DFT results

Formula  Symmetry  Method  Atomic volume [A^3/atom]
IrAsTe  Pca21  HSE06  19.6
InPd2Mg  P4/mmm  PET-OMAD-S (machine-learned potential)  16.3